Simulation summary

Q: What does r²SCAN give for Cd2HgZnS4 in No. 38?
A: The ΔH_f is -0.70 eV/atom.

Q: What does HSE give for Au4CuSn in No. 65 (remark: doubtful: it includes the strain energy of another functional's geometry)?
A: The ΔH_f is -0.04 eV/atom.

Q: What does LDA give for In3Ga3As4P2 in No. 156 (remark: doubtful: it includes the strain energy of another functional's geometry)?
A: The ΔH_f is -0.24 eV/atom.

Task: estimate the r²SCAN result for Sc3TiGa2Co6 in No. 71.
Answer: ΔH_f -0.32 eV/atom

Task: estimate the HSE result for CaPtLi2 in No. 123.
Answer: ΔH_f -0.40 eV/atom

Q: What does r²SCAN give for ZrVAl2 in No. 123?
A: The ΔH_f is -0.30 eV/atom.

Q: What does HSE give for Sn2GeSi in No. 25?
A: The ΔH_f is 0.13 eV/atom.

Q: What does GGA-PBEsol give for thortveitite-type Co2P2O7?
A: The ΔH_f is -1.66 eV/atom.

Task: estimate the LDA result for CaMgS2 in No. 63.
Answer: ΔH_f -1.87 eV/atom

Q: What does WC give for La2AgCu3 in No. 25 (remark: doubtful: it includes the strain energy of another functional's geometry)?
A: The ΔH_f is -0.19 eV/atom.

Task: estimate the r²SCAN result for Zr2FeZn in No. 123.
Answer: ΔH_f -0.19 eV/atom

Task: estimate the HSE result for Ca2PdCuAl4 in No. 38.
Answer: ΔH_f -0.54 eV/atom

Task: estimate the PET-MAD-S 1.6 (machine-learned potential) result for KHBrI in No. 6.
Answer: ΔH_f -1.07 eV/atom

Task: estimate the LDA result for Ca3Ag2Si in No. 123.
Answer: ΔH_f -0.37 eV/atom

Task: estimate the LDA result for hexagonal W2N3.
Answer: ΔH_f -0.74 eV/atom

Q: What does PET-OMAD-S (machine-learned potential) give for In4As3Bi in P-43m?
A: The ΔH_f is -0.10 eV/atom.